DFT results

Task: estimate the ωB97M-V//ωB97X-D3(BJ) result for gaseous Y(OH)(OEt)2 (name: diethoxo(hydroxo)yttrium).
Answer: weight of Y-centered 5s orbitals in the relaxed anion's excess-electron orbital 45 %, weight of Y-centered 4d orbitals in the relaxed anion's excess-electron orbital 17 %, share of the attached electron's orbital in the relaxed anion not accounted for by the isolated atoms' occupied shells 35 % and RMS radius of the excess-electron orbital in the relaxed anion 2.9 Å